A nanosheet of tetragonal Ti₃Te₂ [I4/mmm] (3-layer-thick film) was studied in DFT-LDA, where its density of states within about 0.2 eV of the Fermi level equals 0.850 states/eV per atom.